First-principles data

hybrid DFT (HSE06) predicts that K3AuS2 in Ibam, #72 has a calculated min. direct gap of 3.36 eV.
hybrid DFT (HSE06) predicts that AuSi2P3 in Cc, #9 has a calculated min. direct gap of 0.73 eV.